Calculated properties

Compound & Space group & Method & Remark & Energy of mixing ΔE$_{mix}$ (reference states: La$_3$NbO$_7$ and Lu$_3$NbO$_7$, both in space group Cmcm) [meV/atom] \\
\hline
LaLu$_5$Nb$_2$O$_{14}$ & No. 12 & SevenNet-0 (machine-learned potential) & doubtful: the cell and its end members may not have kept one structure & -24.23 \\